Calculated properties

1. protonolysis reaction BCl3(g) + CH3SH(g) → BCl2SCH3(g) + HCl(g): ωB97X-D3(BJ) r(B–Cl) of the reacting bond in the first reactant 1.74 angstrom, BO_Mayer(B–Cl) of the reacting bond in reactant 1 1.33, Hirshfeld charge of B in the first reactant 0.16 e, R_H–S (reacting bond in reactant 2) 1.34 angstrom, H–S Mayer bond order in the second reactant (reacting bond) 0.98
2. TS of the addition reaction WOF4(g) + BCl3(g) → W(BCl2O)ClF4(g), singlet pathway: ωB97X-D3(BJ) r(B–Cl) for the bond being broken 1.82 angstrom, MBO(B–Cl) for the breaking bond 1.05, distance between the W and Cl atoms of the bond being made 2.73 angstrom, Mayer bond index for the forming W-Cl bond 0.32, distance between the B and O atoms of the bond being made 2.25 angstrom, Mayer bond index for the forming B-O bond 0.17
3. transition state of the gas-phase addition MoO2(acac)2 + BCl3 → MoO(BCl2O)(acac)2Cl, singlet path, step 2 of 2; acac: acetylacetonate: ωB97X-D3(BJ) B-Cl internuclear distance for the bond broken in going from reactants to products 2.29 angstrom, Mayer bond order for the boron–chlorine bond that undergoes cleavage in the reaction 0.36, distance between the Mo and Cl atoms that become bonded in the reaction 2.48 angstrom, Mayer bond order (MBO) of the Mo–Cl bond created during the reaction 0.85, distance between the B and O atoms that become bonded in the reaction 1.38 angstrom, Mayer bond order (MBO) of the B–O bond created during the reaction 1.13